When hexagonal MoP [P6̄m2] is calculated with DFT-PBEsol, the density of states within about 0.4 eV of the Fermi energy is 0.395 states/eV per atom.
When tetragonal Ga₂Ir₄SrGe₄ [I4̄2m] is calculated with HISS, the computed minimum vertical band gap is 0.822 eV.
We ran HISS on tetragonal SnTiZr [I4/mmm] (remark: doubtful) and found that its magnetic moment is 0.4 μB/atom.
We ran DFT-PBEsol on a bismuth atom occupying a tellurium lattice site (site 4 of 4) in trigonal Zn₇HgS₄Te₄ [P3m1] (1 in 12) (remark: doubtful) and found that its net magnetic moment of the simulation cell (spin only) is 0.108 μ_B and its largest local magnetic moment (spin contribution) is 0.018 μ_B.
When MgCd3S2Se2 [Amm2] is calculated with DFT-r2SCAN, the lattice parameter a is 4.210 Å, the b-axis length is 8.432 Å and the c lattice constant is 11.89 Å.
When neutral gallium on the antimony site in triclinic Ga₂In₃P₄Sb [P1] (40-atom cell) is calculated with DFT-HSE06, the computed largest gap near EF is 0.362 eV.
We ran DFT-HSE06 on a monoclinic CrNa₂F₄(010) slab [P2₁/c] (9.4 Å film) and found that its specific surface energy is 0.4 J m-2.
We ran DFT-HSE06 on a hexagonal CuSrAs(112̄0) slab [P6₃/mmc] (6.3 Å film) (remark: doubtful: this k-mesh is coarse for a metal) and found that its electron affinity is 3.2 eV.
We ran DFT-r2SCAN on tetragonal Al₂MgS₄ [I4̄2m] and found that its formation enthalpy is -1.4 eV atom⁻¹.
We ran PET-MAD-S 1.6 (machine-learned potential) on the (100) surface of Hf4RhPd [Cmmm] (9.2 Å film) and found that its specific surface energy is 2.0 J m-2.
When a neutral palladium vacancy in tetragonal Pd₂Ta₃ [I4/mmm] (25-atom cell, Pd-rich) is calculated with PET-OMat-S (machine-learned potential), the formation energy E_f is 2.2 eV.
We ran DFT-HSE06 on an indium atom occupying a mercury lattice site in orthorhombic Hg₂MgS₃ [Imm2] (1 in 10) (remark: doubtful: it includes the strain energy of another functional's geometry) and found that its substitution energy is -0.2 eV.
When a trigonal SnInYBr₆(112̄0) slab [P312] (14.8 Å film) is calculated with SOGGA (remark: doubtful: it includes the strain energy of another functional's geometry), the specific surface energy is 0.2 J m-2.
We ran DFT-r2SCAN on the (110) surface of Zr3Au2In [P4/mmm] (8.7 Å film) and found that its WF is 3.9 eV.
When Sb substituting for Si in A15 Nb3Si [Pm-3n] (1 in 8) is calculated with DFT (LDA) (remark: doubtful: it includes the strain energy of another functional's geometry), the substitution energy is 0.4 eV.
We ran MACE-MPA-0 (machine-learned potential) on a platinum atom occupying a germanium lattice site (6-fold site) in tetragonal Ge₃N₄ [I4₁/amd] (1 in 12) and found that its substitution energy is 2.1 eV.
We ran DFT-HSE06 on a neutral aluminum vacancy (site 1 of 3) in tetragonal Al₃Ru₄Mo [P4/mmm] (32-atom cell, from the pure elements) (remark: doubtful: it includes the strain energy of another functional's geometry) and found that its formation energy E_f is 5.2 eV.
When a magnesium atom occupying an aluminum lattice site in orthorhombic AlAgSSe [I2₁2₁2₁] (1 in 8) is calculated with DFT-HSE06 (remark: doubtful: it includes the strain energy of another functional's geometry), the substitution energy is 1.2 eV.
When a rhombohedral ZrNa₂TeO₆(112̄0) slab [R3̄] (8.3 Å film) is calculated with DFT-HSE06, the ⟨dNN⟩ is 1.967 Å and the film thickness measured between the outermost atomic centers is 7.713 Å.
We ran SCAN+rVV10 on S substituting for P (next to 6 Hf and 3 Os) in HfOsP [P31m] (1 in 9) (remark: doubtful: it includes the strain energy of another functional's geometry) and found that its substitution energy is 1.2 eV.
We ran SevenNet-l3i5+D3(BJ) (machine-learned potential) on Gd3YSc4O12 [Pm] and found that its transverse sound velocity vt of the polycrystalline aggregate is 3.487 km/s and its elastic Debye temperature θD is 500.2 K.
We ran DFT-HSE06 on a neutral bismuth vacancy in monoclinic BiLa₄As₂Te [P2/m] (32-atom cell) and found that its density of states within about 0.4 eV of the Fermi energy is 0.367 states/eV per atom.
When a tetragonal Al₂NiTi(110) slab [P4/mmm] (10.0 Å film) is calculated with DFT-r2SCAN, the density of states within about 0.2 eV of the Fermi energy is 0.718 states/eV per atom.
When monoclinic Sn₃Al₃Ir₄ [P2/m] is calculated with DFT-HSE06, the computed energy gap is 0.0 eV.